TiMoN₂ (space group #187), on the lattice of HfMoN2 by MACE-MPA-0 (machine-learned potential) → min. optical phonon freq. at Γ (imag. as negative) -137.0 cm^-1
CsRbAgInCl₆ (space group #216) by PBEsol → min. optical phonon freq. at Γ (imag. as negative) -37.40 cm^-1
K₂PtC₂ (space group #164), +1% uniaxial strain along [11-20] by PBE → min. optical phonon freq. at Γ (imag. as negative) 51.49 cm^-1
PtCu (space group P4/mmm) by PBEsol → min. optical phonon freq. at Γ (imag. as negative) 168.1 cm^-1
Cd₃HgZn₂S₆ (space group #8) by Stillinger-Weber (force field) → min. optical phonon freq. at Γ (imag. as negative) 67.16 cm^-1
Fe₄CoPd₂Ni (space group #160) by MACE-MPA-0 (machine-learned potential) → min. optical phonon freq. at Γ (imag. as negative) 73.62 cm^-1
TaNb₃As₂P₂ (space group #8) by PET-OMat-S (machine-learned potential) → min. optical phonon freq. at Γ (imag. as negative) 124.4 cm^-1
GeSiO4 (space group Cmmm), +2.25% shear strain between [001] and [100] by PBE+D3(BJ) → min. optical phonon freq. at Γ (imag. as negative) 161.5 cm^-1
1T-TaSe2 (space group P-3m1), -4.5% biaxial strain in the (0001) plane by optB88-vdW → min. optical phonon freq. at Γ (imag. as negative) 151.7 cm^-1
NiAs-type manganese selenide (space group #194) by PBE → min. optical phonon freq. at Γ (imag. as negative) 83.46 cm^-1
ScN (scandium nitride) (space group #194) by r²SCAN → min. optical phonon freq. at Γ (imag. as negative) 265.6 cm^-1
PbSiS₄ (space group #115) by LDA → min. optical phonon freq. at Γ (imag. as negative) 26.07 cm^-1
rhombohedral chromium(III) sulfide by r²SCAN → min. optical phonon freq. at Γ (imag. as negative) 160.2 cm^-1
1T-niobium diselenide (space group #164) by GFN1-xTB (tight binding) → min. optical phonon freq. at Γ (imag. as negative) 102.3 cm^-1
half-Heusler lithium zinc arsenide (space group #216) by MACE-MPA-0 (machine-learned potential) → min. optical phonon freq. at Γ (imag. as negative) 162.7 cm^-1
In2BP2As (space group P3m1) by MACE-MPA-0 (machine-learned potential) → min. optical phonon freq. at Γ (imag. as negative) 40.29 cm^-1
Mg₂AsBr (space group #160) by PET-OMat-S+D3(BJ) (machine-learned potential) → min. optical phonon freq. at Γ (imag. as negative) 42.58 cm^-1
Pb₂SSe, two-dimensional structure by PBEsol → min. optical phonon freq. at Γ (imag. as negative) 12.39 cm^-1
alpha-quartz GeO2 (space group P3221), at 3 GPa by PET-OMat-S (machine-learned potential) → min. optical phonon freq. at Γ (imag. as negative) 116.8 cm^-1
trigonal selenium, -2.25% uniaxial strain along [11-20] by rVV10 → min. optical phonon freq. at Γ (imag. as negative) 115.9 cm^-1
Al2PAs (space group R3m) by PBE → min. optical phonon freq. at Γ (imag. as negative) 90.23 cm^-1
HfRhSi (space group #189) by SevenNet-0 (machine-learned potential) → min. optical phonon freq. at Γ (imag. as negative) 68.30 cm^-1
3R-MoSSe (space group #160) by r²SCAN+rVV10 → min. optical phonon freq. at Γ (imag. as negative) 208.6 cm^-1
Ga2PAs (space group R3m), on the lattice of In2PAs by PBEsol → min. optical phonon freq. at Γ (imag. as negative) 54.18 cm^-1